crystal, symmetry, method, theoretical density [g/cm³], energy relative to the most stable decomposition products [meV atom⁻¹], cohesive energy per atom [eV per atom], expt.
chalcopyrite BeSiN2, I-42d, DFT-r2SCAN, 3.24, -143, 5.90, "BeSiN2 (wurtzite, P63mc): density 3.12 g/cm³ (pycnometric)"